Calculated properties

[r2SCAN+rVV10] Sr5Ga2P6 (space group Pbam): c-axis electron effective mass = 0.18 m₀, electron effective mass along the b axis = 0.84 m₀, electron effective mass me* along the a direction = 1.1 m₀
[r2SCAN] Sb6O13 (space group P2_1/m, monoclinic): electron effective mass at 12° from [101] = 0.52 m₀, electron effective mass along the b axis = 0.57 m₀, electron effective mass at 7° from [10−1] = 0.68 m₀
[r2SCAN+rVV10] NaTlCeS3 (space group P21/m): electron effective mass along the b axis = 32 m₀
[r2SCAN+U] Sn3MoF9 (space group Cc, monoclinic): electron effective mass along the b axis = 0.64 m₀, electron m* at 3° relative to the c axis = 2.8 m₀, conduction-band effective mass 3° off the bc-plane normal = 25 m₀
[r2SCAN+rVV10] CeY2In3Te6 (space group C2/m): electron effective mass me* along the a direction = 5.2 m₀, electron effective mass along the b axis = 6.6 m₀, electron effective mass perpendicular to the ab plane = 11 m₀
[r2SCAN+U+rVV10] CsTl2WCl8 (space group P2/m): me* (9° from [100]) = 1.4 m₀, electron effective mass at 9° from the normal to the ab plane = 4.4 m₀
[r2SCAN+rVV10] C15H21NO2 (space group P-1): electron effective mass at 9° from [1−10] = 5.6 m₀, electron effective mass at 22° from [10−1] = 9.6 m₀, electron effective mass at 11° from [111] = 22 m₀
[r2SCAN+rVV10] C9H3Cl3N4O5 (space group P2_1, monoclinic): electron effective mass along the b axis = 2.4 m₀, electron effective mass me* along the a direction = 5.7 m₀
[r2SCAN] PtU2S4 (space group Fdd2, orthorhombic): electron effective mass along the b axis = 2.6 m₀, c-axis electron effective mass = 3.7 m₀, electron effective mass me* along the a direction = 4.5 m₀
[r2SCAN+rVV10] AlSn4Se6 (space group P1): electron effective mass at 2° from [011] = 0.39 m₀, electron effective mass at 9° from [11−1] = 0.52 m₀, conduction-band effective mass 16° off the bc-plane normal = 1.0 m₀
[r2SCAN] CuCrHfS4 (space group Imma, orthorhombic): electron effective mass me* along the a direction = 0.25 m₀, electron effective mass along the b axis = 0.35 m₀, c-axis electron effective mass = 0.73 m₀
[r2SCAN+U] Mn3SnO6 (space group Pc, monoclinic): electron effective mass along the b axis = 0.82 m₀, electron effective mass me* along the a direction = 1.6 m₀, electron effective mass perpendicular to the ab plane = 19 m₀
[r2SCAN+rVV10] RbPbAs (space group P6_3mc, hexagonal): conduction-band effective mass parallel to the ab plane = 0.25 m₀, c-axis electron effective mass = 0.53 m₀
[r2SCAN] Y2Cr3O12 (space group Fddd, orthorhombic): electron effective mass me* along the a direction = 1.3 m₀, electron effective mass along the b axis = 1.4 m₀, c-axis electron effective mass = 1.6 m₀
[r2SCAN+U] K4CeAc3O8 (space group R-3m, rhombohedral): conduction-band effective mass parallel to the ab plane = 0.45 m₀, c-axis electron effective mass = 0.47 m₀
[r2SCAN+rVV10] Rb3MnSc3S8 (space group R-3m): conduction-band effective mass parallel to the ab plane = 0.84 m₀, c-axis electron effective mass = 5.6 m₀